First-principles data

formula & symmetry & system & functional & remark & energy of formation [eV/atom] \\
\hline
monoclinic CsAlSe2 & C2/c & - & r²SCAN & - & -1.40 \\
tetragonal PtIn5 & I4/mcm & - & optPBE-vdW & doubtful: it includes the strain energy of another functional's geometry & -0.15 \\
monoclinic FeRu3P4 & C2 & - & PBEsol & - & -0.41 \\
monoclinic MoCrAs3P & Cm & - & LDA & doubtful: it includes the strain energy of another functional's geometry & -0.31 \\
NbSn2 & Fddd & - & LAK & doubtful: it includes the strain energy of another functional's geometry & 0.01 \\
Hf2VSnSe8 & P2/m & - & GAM & not the ground state; doubtful: it includes the strain energy of another functional's geometry & -0.45 \\
AgIn5 & P4/mmm & - & PBEsol & - & 0.00 \\
monoclinic ZrMo2Se4Te2 & Cm & atomically thin sheet, 1 monolayer & HSE06+D3(BJ) & doubtful: it includes the strain energy of another functional's geometry & -0.55 \\